DFT results

V4Rh5In (P4/mmm) / r2SCAN / stiffness matrix element C$_{11}$: 404 GPa / stiffness matrix element C$_{12}$: 69.9 GPa / stiffness matrix element C$_{13}$: 164 GPa / stiffness matrix element C$_{33}$: 325 GPa / stiffness matrix element C$_{44}$: 102 GPa / stiffness matrix element C$_{66}$: 57.1 GPa
Cr$_3$AlB$_4$ (No. 47) / r2SCAN / stiffness matrix element C$_{44}$: 190 GPa / stiffness matrix element C$_{55}$: 182 GPa / stiffness matrix element C$_{66}$: 208 GPa
CrO (No. 66) / r2SCAN+U / stiffness matrix element C$_{44}$: 34.4 GPa / stiffness matrix element C$_{55}$: 17.8 GPa / stiffness matrix element C$_{66}$: 94.0 GPa
CaCu5-type YCu$_5$ / r2SCAN / stiffness matrix element C$_{11}$: 177 GPa / stiffness matrix element C$_{12}$: 90.9 GPa / stiffness matrix element C$_{13}$: 92.1 GPa / stiffness matrix element C$_{33}$: 214 GPa / stiffness matrix element C$_{44}$: 48.8 GPa
In$_4$Ga$_2$Bi (No. 65) / r2SCAN (remark: elastically unstable) / stiffness matrix element C$_{11}$: 61.4 GPa / stiffness matrix element C$_{12}$: 39.1 GPa / stiffness matrix element C$_{13}$: 28.8 GPa / stiffness matrix element C$_{22}$: 67.8 GPa / stiffness matrix element C$_{23}$: 34.4 GPa / stiffness matrix element C$_{33}$: 53.3 GPa
Y$_7$Au$_2$Se$_2$ (No. 44) / r2SCAN / stiffness matrix element C$_{44}$: 28.3 GPa / stiffness matrix element C$_{55}$: 38.4 GPa / stiffness matrix element C$_{66}$: 48.2 GPa
Ag$_3$SbSe$_2$S$_2$ (No. 5) / r2SCAN+rVV10 / stiffness matrix element C$_{11}$: 53.3 GPa / stiffness matrix element C$_{12}$: 31.7 GPa / stiffness matrix element C$_{13}$: 28.8 GPa / stiffness matrix element C$_{22}$: 45.3 GPa / stiffness matrix element C$_{23}$: 37.1 GPa / stiffness matrix element C$_{33}$: 68.0 GPa
Co$_5$Ga$_4$Al (No. 123) / r2SCAN / stiffness matrix element C$_{11}$: 250 GPa / stiffness matrix element C$_{12}$: 150 GPa / stiffness matrix element C$_{13}$: 136 GPa / stiffness matrix element C$_{33}$: 318 GPa / stiffness matrix element C$_{44}$: 127 GPa / stiffness matrix element C$_{66}$: 137 GPa
ErRh₃B (Pm3̄m) / r2SCAN / stiffness matrix element C$_{11}$: 379 GPa / stiffness matrix element C$_{12}$: 111 GPa / stiffness matrix element C$_{44}$: 77.7 GPa
TaMn$_2$B$_4$ (No. 71) / r2SCAN / stiffness matrix element C$_{44}$: 217 GPa / stiffness matrix element C$_{55}$: 206 GPa / stiffness matrix element C$_{66}$: 240 GPa
DyPtGa (No. 62) / r2SCAN / stiffness matrix element C$_{11}$: 155 GPa / stiffness matrix element C$_{12}$: 89.3 GPa / stiffness matrix element C$_{13}$: 94.0 GPa / stiffness matrix element C$_{22}$: 206 GPa / stiffness matrix element C$_{23}$: 112 GPa / stiffness matrix element C$_{33}$: 189 GPa
TiV3Mo3 (P-1) / r2SCAN / stiffness matrix element C$_{24}$: 4.9 GPa / stiffness matrix element C$_{25}$: -18.2 GPa / stiffness matrix element C$_{26}$: 18.1 GPa / stiffness matrix element C$_{34}$: 6.4 GPa / stiffness matrix element C$_{35}$: 20.4 GPa / stiffness matrix element C$_{36}$: -13.6 GPa
Cu8Au (I4/mmm) / r2SCAN / stiffness matrix element C$_{11}$: 252 GPa / stiffness matrix element C$_{12}$: 93.0 GPa / stiffness matrix element C$_{13}$: 144 GPa / stiffness matrix element C$_{33}$: 201 GPa / stiffness matrix element C$_{44}$: 80.8 GPa / stiffness matrix element C$_{66}$: 29.6 GPa
Mo$_2$Mn$_3$Fe (No. 194) / r2SCAN / stiffness matrix element C$_{11}$: 288 GPa / stiffness matrix element C$_{12}$: 90.5 GPa / stiffness matrix element C$_{13}$: 86.0 GPa / stiffness matrix element C$_{33}$: 346 GPa / stiffness matrix element C$_{44}$: 111 GPa
WMo$_3$B$_4$ (No. 38) / r2SCAN / stiffness matrix element C$_{11}$: 584 GPa / stiffness matrix element C$_{12}$: 195 GPa / stiffness matrix element C$_{13}$: 223 GPa / stiffness matrix element C$_{22}$: 565 GPa / stiffness matrix element C$_{23}$: 228 GPa / stiffness matrix element C$_{33}$: 555 GPa
Ce2Te4O11Cl2 (P-1) / r2SCAN / stiffness matrix element C$_{24}$: 5.1 GPa / stiffness matrix element C$_{25}$: 5.4 GPa / stiffness matrix element C$_{26}$: -3.0 GPa / stiffness matrix element C$_{34}$: 5.3 GPa / stiffness matrix element C$_{35}$: -1.2 GPa / stiffness matrix element C$_{36}$: -3.1 GPa
Ag$_2$PO$_4$ (No. 2) / r2SCAN / stiffness matrix element C$_{44}$: 14.5 GPa / stiffness matrix element C$_{55}$: 17.7 GPa / stiffness matrix element C$_{66}$: 22.9 GPa / stiffness matrix element C$_{14}$: -2.7 GPa / stiffness matrix element C$_{15}$: 11.2 GPa / stiffness matrix element C$_{16}$: -25.9 GPa
Sn$_3$SbSe$_6$ (No. 11) / r2SCAN+rVV10 / stiffness matrix element C$_{46}$: 7.4 GPa
Sr3CaMg (C2/m) / r2SCAN / stiffness matrix element C$_{44}$: 15.9 GPa / stiffness matrix element C$_{55}$: 10.6 GPa / stiffness matrix element C$_{66}$: 12.8 GPa / stiffness matrix element C$_{15}$: -4.3 GPa / stiffness matrix element C$_{25}$: -2.3 GPa / stiffness matrix element C$_{35}$: 5.7 GPa
C$_{24}$H$_{30}$Fe$_4$O$_{14}$ (No. 2) / r2SCAN+rVV10 / stiffness matrix element C$_{44}$: 29.2 GPa / stiffness matrix element C$_{55}$: 12.0 GPa / stiffness matrix element C$_{66}$: 15.4 GPa / stiffness matrix element C$_{14}$: 1.5 GPa / stiffness matrix element C$_{15}$: 4.4 GPa / stiffness matrix element C$_{16}$: 2.0 GPa
SrSiTeO$_6$ (No. 163) / r2SCAN / stiffness matrix element C$_{11}$: 293 GPa / stiffness matrix element C$_{12}$: 116 GPa / stiffness matrix element C$_{13}$: 57.5 GPa / stiffness matrix element C$_{33}$: 145 GPa / stiffness matrix element C$_{44}$: 48.2 GPa / stiffness matrix element C$_{15}$: 22.3 GPa
Sr10Si10O (Immm) / r2SCAN / stiffness matrix element C$_{44}$: 31.4 GPa / stiffness matrix element C$_{55}$: 33.5 GPa / stiffness matrix element C$_{66}$: 39.6 GPa
CaYAg4 (Cmmm) / r2SCAN / stiffness matrix element C$_{44}$: 28.8 GPa / stiffness matrix element C$_{55}$: 13.6 GPa / stiffness matrix element C$_{66}$: 29.1 GPa
C$_8$H$_8$Br$_2$CdN$_2$S$_2$ (No. 2) / r2SCAN+rVV10 / stiffness matrix element C$_{24}$: -2.8 GPa / stiffness matrix element C$_{25}$: -1.6 GPa / stiffness matrix element C$_{26}$: -0.4 GPa / stiffness matrix element C$_{34}$: -1.5 GPa / stiffness matrix element C$_{35}$: -5.8 GPa / stiffness matrix element C$_{36}$: 0.0 GPa
La$_4$Ni$_3$Zn (No. 25) / r2SCAN / stiffness matrix element C$_{44}$: 7.9 GPa / stiffness matrix element C$_{55}$: 6.2 GPa / stiffness matrix element C$_{66}$: 11.7 GPa
Y$_6$Ge$_3$TeSe$_2$ (No. 12) / r2SCAN+rVV10 / stiffness matrix element C$_{11}$: 155 GPa / stiffness matrix element C$_{12}$: 25.0 GPa / stiffness matrix element C$_{13}$: 28.6 GPa / stiffness matrix element C$_{22}$: 127 GPa / stiffness matrix element C$_{23}$: 57.6 GPa / stiffness matrix element C$_{33}$: 124 GPa
NaAuSe$_2$ (No. 14) / r2SCAN / stiffness matrix element C$_{44}$: 17.1 GPa / stiffness matrix element C$_{55}$: 20.7 GPa / stiffness matrix element C$_{66}$: 19.2 GPa / stiffness matrix element C$_{15}$: -9.0 GPa / stiffness matrix element C$_{25}$: 3.5 GPa / stiffness matrix element C$_{35}$: -10.4 GPa
Ba$_2$Cu$_2$VF$_{12}$ (No. 2) / r2SCAN+U / stiffness matrix element C$_{45}$: -0.3 GPa / stiffness matrix element C$_{46}$: -3.8 GPa / stiffness matrix element C$_{56}$: 2.9 GPa
Ca2ZnPtO6 (P21/c) / r2SCAN / stiffness matrix element C$_{44}$: 78.1 GPa / stiffness matrix element C$_{55}$: 57.3 GPa / stiffness matrix element C$_{66}$: 40.6 GPa / stiffness matrix element C$_{15}$: 4.3 GPa / stiffness matrix element C$_{25}$: 1.7 GPa / stiffness matrix element C$_{35}$: 2.0 GPa
La3Pd4Ge4 (Immm) / r2SCAN / stiffness matrix element C$_{44}$: 31.1 GPa / stiffness matrix element C$_{55}$: 33.7 GPa / stiffness matrix element C$_{66}$: 28.6 GPa
C₇H₁₃EuN₂O₁₂ (P1̄, No. 2) / r2SCAN+rVV10 / stiffness matrix element C$_{24}$: 2.9 GPa / stiffness matrix element C$_{25}$: 1.3 GPa / stiffness matrix element C$_{26}$: -7.6 GPa / stiffness matrix element C$_{34}$: 1.6 GPa / stiffness matrix element C$_{35}$: 5.2 GPa / stiffness matrix element C$_{36}$: -6.0 GPa
YAu2 (I4/mmm) / r2SCAN / stiffness matrix element C$_{11}$: 137 GPa / stiffness matrix element C$_{12}$: 87.7 GPa / stiffness matrix element C$_{13}$: 80.9 GPa / stiffness matrix element C$_{33}$: 210 GPa / stiffness matrix element C$_{44}$: 31.2 GPa / stiffness matrix element C$_{66}$: 71.7 GPa